Measurements on Ru2Ge3 (Pbcn) find a density of 9.23 g/cm³ (orthorhombic Ru2Ge3 type, X-ray density).
Q: What does r2SCAN give for orthorhombic Ru$_{2}$Ge$_{3}$?
A: The ρ$_{calc}$ is 9.19 g/cc, the formation energy ΔE$_{cp}$ relative to the most competing phases is -85 meV atom⁻¹ and the cohesive energy of the solid is 5.17 eV per atom.

Task: estimate the r2SCAN result for LuPdGa in Pnma.
Answer: ρ$_{calc}$ 10.44 g/cc, formation energy ΔE$_{cp}$ relative to the most competing phases -51 meV atom⁻¹, cohesive energy of the solid 4.67 eV per atom and density of states at the Fermi level 0.50 per eV per atom

Task: estimate the r2SCAN result for Zr$_{4}$Ir$_{7}$Ge$_{6}$ in Im$\bar{3}$m.
Answer: ρ$_{calc}$ 12.99 g/cc, formation energy ΔE$_{cp}$ relative to the most competing phases -54 meV atom⁻¹, cohesive energy of the solid 6.47 eV per atom and density of states at the Fermi level 0.20 per eV per atom

In the lab, Na2SnSe3 (orthorhombic) shows a density of 3.86 g/cm³ (single crystal, calculated from X-ray cell).
Task: estimate the r²SCAN+rVV10 result for Na2SnSe3 in P21/c.
Answer: ρ$_{calc}$ 4.08 g/cc, formation energy ΔE$_{cp}$ relative to the most competing phases 29 meV atom⁻¹ and cohesive energy of the solid 3.22 eV per atom